Simulation summary

Task: estimate the DFT (PBEsol) result for CsRb2MgCl5 (Immm) (on the lattice of CsRb2MgBr5).
Answer: average high-frequency dielectric constant 2.408 and static refractive index n(0) averaged over directions 1.552

Q: What does GAM give for niobium(II) sulfide (NbS) (No. 187)?
A: The electronic DOS in a window of about ±0.2 eV centered on the Fermi energy is 0.661 states/eV per atom, the ⟨v_F⟩ is 5.682 10⁵ m/s, the isotropically averaged Drude plasma energy is 6.360 eV, the Drude plasma frequency for light polarized in the basal plane is 5.753 eV, the unscreened plasma frequency along c is 7.426 eV and the direction-averaged ρλ is 7.418 10⁻¹⁶ Ω m².

Task: estimate the DFT (r2SCAN) result for Sr2IrGe (Amm2).
Answer: E_form -0.5 eV atom⁻¹

Q: What does AM05 give for Ba2CuNi (No. 38)?
A: The E_form is 0.1 eV atom⁻¹.